crystal & space group & theory & wavelength (dip in reflectance) [nm] & reflectance (dip in reflectance) [%] \\
\hline
Al2FeNi & P4/mmm & r2SCAN & 480 & 41 \\